Computed values

Task: estimate the DFT (PBEsol) result for MoFe5Ge2 (space group P-4m2).
Answer: magnetic moment 1.12 μB/atom

Q: What does DFT (PBEsol) give for Pb2NaKBr6 (space group R3) (+1.6% [1-100] uniaxial strain)?
A: The volume is 35.3 Å³/atom.

Task: estimate the r2SCAN+SOC result for GeSi5C2 (space group Pmm2) (ε = +3.6% along [100], all other strain components zero).
Answer: density of states within about 0.2 eV of the Fermi level 0.040 states/eV per atom, energy relative to the unstrained cell 15.01 meV/atom and uniaxial stress, positive in tension 8.683 GPa

Task: estimate the DFT (PBEsol) result for Zn3Cd2Se3TeS (space group Cm) (remark: without LO-TO splitting).
Answer: highest zone-center phonon 294 cm-1

Q: What does hybrid DFT (HSE06) give for Ge3Si2C (space group I-4m2) (+1% equibiaxial strain in (001)) (remark: doubtful)?
A: The computed band gap is 0.22 eV.

Task: estimate the DFT (PBEsol) result for TiInF5 (space group Imm2).
Answer: volume 19.0 Å³/atom

Q: What does DFT (PBEsol) give for Ga2InBAs2P2 (space group Cm)?
A: The formation energy is -0.12 eV/atom.

Task: estimate the DSH result for rock-salt BaO (under biaxial strain of +2.4% in the (001) plane, other dimensions fixed).
Answer: computed band gap 4.71 eV
When unstrained BaO (cubic, Fm-3m) is measured, the band gap is 3.8 eV (300 K).

Task: estimate the r2SCAN+rVV10 result for BaSb2Te4 (space group R-3m).
Answer: volume 35.5 Å³/atom

Task: estimate the hybrid DFT (HSE06) result for Ti3CN2 (space group Cm).
Answer: computed band gap 0.00 eV

Task: estimate the PET-OMat-S+D3(BJ) (machine-learned potential) result for In2Y2Se5S (space group Cm) (-1.5% [001] uniaxial strain).
Answer: volume 27.6 Å³/atom

Task: estimate the MACE-MPA-0 (machine-learned potential) result for Pb2AgLiI6 (space group R3).
Answer: formation energy -0.80 eV/atom

Q: What does OFR2 give for SnNi4Y (space group Cmmm)?
A: The density of states within about 0.2 eV of the Fermi level is 0.773 states/eV per atom.

Task: estimate the PBEsol+SOC result for CdSe (space group Fm-3m) (+2.4% equibiaxial strain in (110)).
Answer: computed band gap 0.00 eV
In the lab, unstrained CdSe (P63mc) shows a band gap of 1.7 eV (300 K).

Task: estimate the DFT (r2SCAN) result for Bi3YO2S4 (space group Cm).
Answer: hole mass (harmonic mean over directions) 0.816 m_e and highest zone-centre vibration of the computed cell 479.4 cm⁻¹

Q: What does DSH give for Al4As3Sb (space group Pmm2) (pressurized to 4.5 GPa)?
A: The computed smallest direct gap is 1.483 eV.